With r²SCAN, we obtain for the (11-20) surface of InBNSb (R3m) (5.4 Å film) an E_vac − E_F of 4.58 eV.